Q: What does r2SCAN give for the (6,2) 2SSF on (0001) in hexagonal carborundum in P63mc (4H polytype, Zhdanov numbers counted towards the Si face, under 2% compressive biaxial strain in the plane)?
A: The expansion normal to the fault plane is -0.013 Å and the fault-induced potential step ΔV (electron potential energy), crossing towards the cation face is -0.216 eV.

Q: What does r2SCAN give for the coherent twin boundary on (10-12) in Be in P63/mmc (remark: rough)?
A: The expansion normal to the fault plane is 0.03 Å.